DFT results

crystal, case, method, remark, result
methylated silica glass (SiCOH) with equal numbers of methyl groups and Si atoms (simulation cell Si₂₂C₂₂O₃₃H₆₆), "one HCl molecule, guest in the most stable position of one cell, its centre 2.7 Å from the nearest atom of the empty glass, nearest guest–host pair H–O at 1.80 Å", r2SCAN+rVV10, not checked against measurements; the glass is a bond-switching model, "gas insertion energy E_ins (w.r.t. the free gas, negative for binding) -0.49 eV; change in zero-point energy on dissolution 0.05 eV"
TaNCl* dissociation into TaCl* and N* on the N-terminated ε-TaN(101̄1) surface, -, rev-vdW-DF2, the saddle has no imaginary mode on a rigid slab, breaking Ta-N bond distance at the TS 3.34 angstrom; net Bader charge of the adsorbate at the transition state -0.59 e; ZPVE correction to the forward barrier height -0.03 eV